DFT results

## W(CO)5 + H2O → WH(OH)(CO)5 (gas phase, oxidative addition)
CCSD(T)//ωB97X-D3(BJ) results
remark: the same calculation in ωB97M-V missed its lab check on activation energies; its basis overbinds saddles with such heavy atoms, so the barrier is probably too low
singlet TS enthalpy relative to isolated reactants (T = 298 K): 77.3 kJ mol⁻¹

## gas-phase reaction SiF3(NHEt) → SiHF3 + HN=CHMe
ωB97M(2)//PBE0-D3(BJ) results
remark: not checked against measurements
one-step enthalpic barrier at 298 K: 308.9 kJ mol⁻¹

## gas-phase reaction SiMe3(OMe) + NH3 → SiMe3(NH2) + MeOH
CCSD(T)//PBE0-D3(BJ) results
remark: not checked against measurements; the barrier from the reactants' complex may be much higher
enthalpy of activation at 298 K (one step, relative to separated reactants): 147.9 kJ mol⁻¹

## gas-phase reaction Zn(NiPr2)2 → Zn(NHiPr)(NiPr2) + propene
r2SCAN-D4//PBE0-D3(BJ) results
remark: not checked against measurements
one-step enthalpic barrier at 298 K: 246.4 kJ mol⁻¹

## the gas-phase reaction HfCl3(NHiPr) → HfCl3(NH2) + propene
ωB97M(2)//PBE0-D3(BJ) results
remark: not checked against measurements
one-step enthalpic barrier at 298 K: 293.2 kJ mol⁻¹

## gas-phase reaction Hf(CH3O)3Cp + SiH(NH2)3 → HfH(CH3O)2Cp + Si(NH2)3(OCH3), second reactant: a molecular model of a hydride on nitride; surface modeled: silicon nitride
r2SCAN-D4//ωB97X-D3(BJ) results
remark: not checked against measurements; the saddle lies below the separated products; another of the model's groups binds in the highest saddle, which may lie too low
singlet TS enthalpy relative to isolated reactants (T = 298 K): -6.9 kJ mol⁻¹

## gas-phase reaction InMe2(NHMe) → InHMe2 + HN=CH2
ωB97M(2)//PBE0-D3(BJ) results
remark: not checked against measurements
one-step enthalpic barrier at 298 K: 143.6 kJ mol⁻¹

## gas-phase reaction BMe2(NHEt) → BMe2(NH2) + C2H4
PBE0-D3(BJ) results
remark: not checked against measurements
one-step enthalpic barrier at 298 K: 347.2 kJ mol⁻¹
entropy of activation at 298 K and 1 bar (one step): 0 J/(mol K)

## the gas-phase reaction HF + Si(NH2)4 → NH3 + SiF(NH2)3, second reactant: a molecular model of an amino group; surface modeled: silicon nitride
PW6B95-D3(BJ)//ωB97X-D3(BJ) results
remark: not checked against measurements; part of the path wasn't followed, so the barrier may be higher
singlet TS enthalpy relative to isolated reactants (T = 298 K): -1.3 kJ mol⁻¹

## gas-phase reaction AsEt3 + NH3 → AsEt2(NH2) + C2H6
CCSD(T)//PBE0-D3(BJ) results
remark: not checked against measurements; the barrier from the reactants' complex may be much higher
enthalpy of activation at 298 K (one step, relative to separated reactants): 266.6 kJ mol⁻¹

## gas-phase reaction Lu(OtBu)3 → Lu(OH)(OtBu)2 + Me2C=CH2
ωB97M-V//PBE0-D3(BJ) results
remark: not checked against measurements
one-step enthalpic barrier at 298 K: 272.3 kJ mol⁻¹
ΔG‡ (298 K, 1 bar), one step: 274 kJ mol⁻¹
ΔG‡ (500 K, 1 bar), one step: 276 kJ mol⁻¹
ΔG‡ (700 K, 1 bar), one step: 278 kJ mol⁻¹

## gas-phase reaction Zn(NEtMe)2 + H2S → Zn(NEtMe)(SH) + HNEtMe
CCSD(T)//PBE0-D3(BJ) results
remark: not checked against measurements; the reactants first form a complex; the barrier from the reactants' complex may be much higher
enthalpy of activation at 298 K (one step, relative to separated reactants): -14.0 kJ mol⁻¹

## gas-phase oxidative addition Ir(MeCp) + NH3 → IrH(MeCp)(NH2)
CCSD(T)//ωB97X-D3(BJ) results
remark: the same calculation in ωB97M-V missed its lab check on activation energies; strong spin-orbit coupling is left out; its basis overbinds saddles with such heavy atoms, so the barrier is probably too low
singlet TS enthalpy relative to isolated reactants (T = 298 K): -94.5 kJ mol⁻¹

## gas-phase reaction Al(CH2CHCH2)(N(CH3)2)2 → Al(CH2CHCH)(N(CH3)2) + HN(CH3)2
RPBE//PBE0-D3(BJ) results
remark: the same calculation in ωB97M-V missed its lab check on main-group barriers
enthalpy barrier at 298 K for one step: 144.3 kJ mol⁻¹

## the gas-phase reaction BF3 + H2S → BF2(SH) + HF
PBE0-D3(BJ) results
remark: not checked against measurements; the barrier from the reactants' complex may be much higher
enthalpy of activation at 298 K (one step, relative to separated reactants): 106.0 kJ mol⁻¹
ΔS‡ (298 K, 1 bar), one step, relative to separated reactants: -143 J/(mol K)

## gas-phase formation of SiH3Cl and AlH2Cl from SiH2Cl2 and AlH3 via ligand exchange
r2SCAN-D4//ωB97X-D3(BJ) results
remark: not checked against measurements
singlet TS enthalpy relative to isolated reactants (T = 298 K): -13.7 kJ mol⁻¹

## the gas-phase addition WO2Cl2 + Si2H6 → W(SiH3O)2Cl2
PW6B95-D3(BJ)//ωB97X-D3(BJ) results
remark: not checked against measurements; spin-contaminated; strong spin-orbit coupling is left out
singlet TS enthalpy relative to isolated reactants (T = 298 K): 179.3 kJ mol⁻¹

## gas-phase reaction cyclo[CH(SiI3)CHCHCHCH] → cyclo[C(SiI2)CHCHCHCH] + HI
rev-vdW-DF2//PBE0-D3(BJ) results
remark: the same calculation in ωB97M-V missed its lab check on main-group barriers; the saddle lies below the separated products
enthalpy barrier at 298 K for one step: 225.7 kJ mol⁻¹

## gas-phase reaction Sn(OtBu)4 + NH3 → Sn(NH2)(OtBu)3 + tBuOH
ωB97M(2)//PBE0-D3(BJ) results
remark: not checked against measurements; the barrier from the reactants' complex may be much higher
enthalpy of activation at 298 K (one step, relative to separated reactants): 36.6 kJ mol⁻¹

## gas-phase reaction RuO4 + SiF(OH)(OSiH3)2 → RuO3(OSiF(OSiH3)2)(OH), second reactant: a molecular model of a silanol beside a fluoride; surface modeled: silica
ωB97M-V//ωB97X-D3(BJ) results
remark: not checked against measurements
singlet TS enthalpy relative to isolated reactants (T = 298 K): 116.0 kJ mol⁻¹

## gas-phase reaction Ni(EtCp)2 → Ni(EtCp)(CH3) + cyclo[C(CH2)CHCHCHCH]
PBE0-D3(BJ) results
remark: the same calculation in ωB97M-V missed its lab check on main-group barriers; a bond opens before this saddle, over an unknown barrier
enthalpy barrier at 298 K for one step: 270.0 kJ mol⁻¹
activation entropy at 298 K and 1 bar (one step): 5 J/(mol K)

## gas-phase formation of ZrCl3I and HCl from ZrCl4 and HI by protonolysis
PBE0-D3(BJ)//ωB97X-D3(BJ) results
remark: the same calculation in ωB97M-V missed its lab check on activation energies
singlet TS enthalpy relative to isolated reactants (T = 298 K): 19.9 kJ mol⁻¹

## gas-phase reaction Si(nPr)(OMe)3 → SiH(nPr)(OMe)2 + HCHO
PBE0-D3(BJ) results
remark: not checked against measurements
one-step enthalpic barrier at 298 K: 290.7 kJ mol⁻¹
entropy of activation at 298 K and 1 bar (one step): -28 J/(mol K)

## gas-phase formation of In(CH3)2I and CH4 from In(CH3)3 and HI by protonolysis
r2SCAN-D4//ωB97X-D3(BJ) results
remark: the same calculation in ωB97M-V missed its lab check on activation energies
singlet TS enthalpy relative to isolated reactants (T = 298 K): -10.4 kJ mol⁻¹

## gas-phase reaction Si(CH3)3(N(CH3)2) + SiF(OH)(OSiH3)2 → Si(CH3)3(OSiF(OSiH3)2) + HN(CH3)2, second reactant: a molecular model of a silanol beside a fluoride; surface modeled: silica
PBE0-D3(BJ)//ωB97X-D3(BJ) results
remark: not checked against measurements
singlet TS enthalpy relative to isolated reactants (T = 298 K): 15.1 kJ mol⁻¹

## gas-phase reaction SiHMe(OEt)2 + HF → SiHF(OEt)2 + CH4
r2SCAN-D4//PBE0-D3(BJ) results
remark: not checked against measurements; the barrier from the reactants' complex may be much higher
enthalpy of activation at 298 K (one step, relative to separated reactants): 108.1 kJ mol⁻¹

## the gas-phase abstraction GeCl2 + H → GeCl + HCl
PBE0-D3(BJ)//ωB97X-D3(BJ) results
remark: the same calculation in ωB97M-V missed its lab check on activation energies; the saddle lies below the separated products
activation enthalpy at 298 K relative to the separated reactants on the doublet surface: -22.7 kJ mol⁻¹

## the gas-phase reaction HfCp2Cl2 + HF → HfCpFCl2 + CpH
r2SCAN-D4//PBE0-D3(BJ) results
remark: not checked against measurements; the barrier from the reactants' complex may be much higher
enthalpy of activation at 298 K (one step, relative to separated reactants): 59.7 kJ mol⁻¹

## gas-phase reaction Zr(NHEt)(NMe2)3 → Zr(NH2)(NMe2)3 + C2H4
ωB97M-V//PBE0-D3(BJ) results
remark: not checked against measurements
one-step enthalpic barrier at 298 K: 270.8 kJ mol⁻¹
ΔG‡ (298 K, 1 bar), one step: 272 kJ mol⁻¹
ΔG‡ (500 K, 1 bar), one step: 272 kJ mol⁻¹
ΔG‡ (700 K, 1 bar), one step: 272 kJ mol⁻¹

## gas-phase protolysis MoH2Cp2 + HCOOH → MoH2(HCOO)Cp + CpH
ωB97M-V//ωB97X-D3(BJ) results
remark: this method missed its lab check on activation energies
singlet TS enthalpy relative to isolated reactants (T = 298 K): 143.8 kJ mol⁻¹

## the gas-phase reaction Ni(EtCp)2 + H2O → Ni(EtCp)(OH) + EtCpH
r2SCAN-D4//PBE0-D3(BJ) results
remark: not checked against measurements; the saddle lies below the separated products; the barrier from the reactants' complex may be much higher
enthalpy of activation at 298 K (one step, relative to separated reactants): 79.3 kJ mol⁻¹

## the gas-phase reaction Hf(CH3O)(MeCp)2(CH3) + cyclo[NHSiH2NHSiH2] → Hf(NHSiH2NHSiH2CH3)(CH3O)(MeCp)2, second reactant: a molecular model of a silazane ring of two Si; surface modeled: silicon nitride
ωB97M-V//ωB97X-D3(BJ) results
remark: not checked against measurements; a structure keeps a stray imaginary mode
singlet TS enthalpy relative to isolated reactants (T = 298 K): 60.2 kJ mol⁻¹